{"formula": "dried a-SiO2 slab with a free OH coverage of 1.4 nm⁻² and strained Si exposed at the surface", "case": "surface O atom (bonded to Si, and to Ga of the adsorbate; 0.8 Å below the adsorbate-free surface's top heavy atom) beside reacted GaEt3 (split into C4H10Ga (on O) and C2H5 (on Si)), adsorption density 0.69 nm⁻²", "xc": "r2SCAN+rVV10", "remark": "one small patch, and a learned potential made the glass; the surface is metastable, as it has a lower form; other products may be lower", "bond length O-Si [Å]": 1.59, "bond length O-Ga (to the adsorbate) [Å]": 1.83}